ordered Ge₀.₅Si₀.₅O₂ in Cmmm, no. 65, +1% (001) biaxial strain / PBEsol / lowest optical phonon frequency at Γ (imaginary shown as negative): 184.8 cm⁻¹ / orientation-averaged phonon thermal conductivity at 300 K: 42.26 W/m·K / lattice thermal conductivity (κ_xx + κ_yy + κ_zz)/3 at 300 K with one isotope per element: 44.03 W/m·K
beta-PbO2 in P42/mnm / PBEsol / lowest optical phonon frequency at Γ (imaginary shown as negative): 13.83 cm⁻¹
AuScO₂ in R3̄m, no. 166 / PBEsol / lowest optical phonon frequency at Γ (imaginary shown as negative): 111.7 cm⁻¹ / ε_∞ (isotropic average): 7.635 / direction-averaged n(0): 2.763
monoclinic HfO2 in P21/c / PBEsol / lowest optical phonon frequency at Γ (imaginary shown as negative): 116.0 cm⁻¹ / orientation-averaged phonon thermal conductivity at 300 K: 12.32 W/m·K / lattice thermal conductivity (κ_xx + κ_yy + κ_zz)/3 at 300 K with one isotope per element: 12.36 W/m·K [experiment: thermal conductivity = 1.14 W/(m K) (monoclinic)]